Calculated properties

Ag2Ga2SSe3(100) (C2), 5.4 Å slab
functional: r2SCAN
surface energy γ: 0.72 J/m2

NbMo3SSe7 (P3m1), neutral Cu in an interstitial position, calculated in a cell of 36 atoms
functional: HSE03
average DOS within approximately ±0.4 eV of the Fermi level: 0.218 states/eV per atom